compound	space group	system	theory	remark	result
1T-Ta2CS2	P-3m1	-	PBEsol	-	bulk resistivity at room temperature 45.1 micro-ohm cm
cubic PdPb	Pm-3m, no. 221	wavelength: 800, thickness: 10	PBEsol	-	minimum ħω_p over polarizations 7.22 eV; reflectance (800 nm) 78 %; negative of the ratio of the real to the imaginary part of the permittivity at 800 nm 1.01; L* 83; CIE a* 3; colour coordinate b* 17
orthorhombic TlGaS3	Cmc2_1, no. 36	-	r²SCAN+rVV10	-	V/N 23.3 Å³ per atom
cubic RhPd3Be4	Im-3m, no. 229	-	phonons alone in r²SCAN, at 300 K	-	electron MFP at 300 K from r²SCAN 36.5 nm
ScFeP	Pnma	-	r²SCAN+rVV10	-	ν_NQR of the highest-frequency ⁴⁵Sc line 1.08 MHz
trigonal cesium hexafluorotitanate	P-3m1, no. 164	-	HSE06	-	theoretical energy band gap 7.21 eV
triclinic AgAu(SeO4)2	P1, no. 1	-	r²SCAN+rVV10	-	net magnetic moment μ 0.00 μB/atom
MgRuGe	P4/nmm	-	PET-OMAD, harmonic (on a structure that the potential relaxed and DFT didn't)	-	lowest zone-center optical phonon frequency (MLIP, imaginary shown as negative) 127 cm-1; highest Γ-point phonon frequency without LO-TO splitting (machine-learning potential) 272 cm-1; lowest phonon frequency at cell-doubling wavevectors from a machine-learning potential (negative if imaginary) 38 cm-1; most negative phonon frequency (MLIP, 0 if no imaginary modes) 0 cm-1; upper limit of the phonon spectrum predicted by an ML potential 293 cm-1; average vibrational frequency calculated with a machine-learned force field 187 cm-1
tetragonal RbAgO	I4/mmm, no. 139	-	r²SCAN	without LO-TO splitting	highest-frequency Γ mode without LO–TO splitting 500 cm-1
Li2MgCl4	R-3	temperature: 300	Boltzmann equation in PET-MAD, on a structure that the potential relaxed and DFT didn't	-	coherence fraction κ_C/κ_L at 300 K (MLIP, BTE) 51 %; τ_4ph⁻¹/τ_tot⁻¹ for heat-carrying phonons at T = 300 K (machine-learned potential, Boltzmann equation) 30 %; Λ at κ_cum/κ_L = 0.5 (MLP-based phonon BTE, 300 K) 2.5 nm
cubic Ca4Ir7As6	Im-3m, no. 229	-	PBEsol	-	mean linear thermal expansion coefficient at 300 K (full QHA, PBEsol) 11.1 10⁻⁶/K; degree of compensation of positive thermal expansion by NTE modes at T = 300 K, calculated with PBEsol 0.0 %
orthorhombic CsSb2I7	Fmm2, no. 42	-	r²SCAN+rVV10	-	net magnetic moment μ 0.00 μB/atom
orthorhombic Cs2LiPS4	Cmc2_1, no. 36	-	DD-r²SCANH with spin-orbit coupling	-	excess of the smallest direct bandgap over the fundamental bandgap at the DD-r2SCANH level 0.02 eV
rhombohedral BaCo6Ni6B6	R-3m, no. 166	-	r²SCAN	-	modulus of rigidity 113.1 GPa; Young's modulus E 283 GPa
tetragonal LiCu2NbS4	P-42m, no. 111	-	r²SCAN+rVV10	-	ΔE_f -0.88 eV/atom
tetragonal CsAu3Ge	P4mm, no. 99	-	r²SCAN	-	net magnetic moment μ 0.00 μB/atom